Simulation summary

GGA-PBEsol run on ordered InAs₀.₅SbP₂.₅ (#119) (remark: without LO-TO splitting) finished: highest-frequency Γ mode without LO–TO splitting = 313 cm^-1